Calculated properties

Calculations on the (010) surface of TaW3Si8 (Cmmm) (3.9 Å film) with DFT (PBEsol) yield a surface energy σ of 2.6 J/m².

Calculations on an orthorhombic AsMn₂P(010) slab (Pmc2₁, No. 26) (5.9 Å film) with AM05 (remark: doubtful: it includes the strain energy of another functional's geometry) yield a surface energy σ of 2.3 J/m².

With DFT (PBEsol), we obtain for an orthorhombic NbTi(100) slab (Cmmm, No. 65) (9.7 Å film) a surface energy σ of 2.2 J/m².

With DFT (PBE), we obtain for a B27 titanium monosilicide(100) slab (16.3 Å film) a surface energy σ of 2.3 J/m².

Calculations on a fcc copper(110) slab (7.6 Å film) with EAM (force field) yield a surface energy σ of 1.5 J/m². Experiment gives Cu (Fm-3m) a mean surface energy of 1.78 J/m².

With DFT (PBEsol), we obtain for an orthorhombic AgF₂Li(100) slab (Pmn2₁, No. 31) (6.3 Å film) (remark: doubtful: it includes the strain energy of another functional's geometry) a surface energy σ of 0.4 J/m².

Calculations on the (010) surface of Mo2C (Pbcn) (12.1 Å film) with DFT-LDA yield a surface energy σ of 3.6 J/m².

Calculations on the (110) surface of LaOF (F-43m) (6.1 Å film) with SevenNet-0+D3(BJ) (machine-learned potential) yield a surface energy σ of 1.0 J/m².

Calculations on the (11-20) surface of rhombohedral Bi (R-3m) (9.0 Å film) with DFT (PBEsol) yield a surface energy σ of 0.4 J/m². Measurements on Bi (phase not stated) find a mean surface energy of 0.55 J/m² (523 K, approximate value).

Calculations on a tetragonal CdTi(100) slab (P4/nmm, No. 129) (7.2 Å film) with DFT (PBE) yield a surface energy σ of 1.5 J/m².

Calculations on a hexagonal cesium calcium bromide(101̄0) slab (P6₃/mmc, No. 194) (6.7 Å film) with DFT-LDA (remark: doubtful: it includes the strain energy of another functional's geometry) yield a surface energy σ of 0.1 J/m².

With DFT (PBE), we obtain for a L10 GaTi(101) slab (9.1 Å film) (remark: doubtful: it includes the strain energy of another functional's geometry) a surface energy σ of 1.5 J/m².

Calculations on a cubic cobalt(111) slab (Fm3̄m, No. 225) (4.0 Å film) with DFT (PBEsol) yield a surface energy σ of 2.4 J/m². As measured, Co (Fm-3m) has a mean surface energy of 2.282 J/m² (high temperature, near melting point).

Calculations on an alpha-zirconium(101̄0) slab (16.5 Å film) with DFT (PBEsol) yield a surface energy σ of 1.8 J/m². Measurements on Zr (α (hcp), P63/mmc) find a mean surface energy of 1.9 J/m².

Calculations on a trigonal CGe₆Si(112̄0) slab (P3m1, No. 156) (7.7 Å film) with DFT (PBE) yield a surface energy σ of 0.7 J/m².

With DFT (PBEsol), we obtain for an orthorhombic O₄TiW(100) slab (Imm2, No. 44) (4.0 Å film) a surface energy σ of 0.6 J/m².